DFT results

[HISS] orthorhombic Sc5Fe2Cu [No. 69]: density of states within about 0.4 eV of the Fermi energy = 0.752 states/eV per atom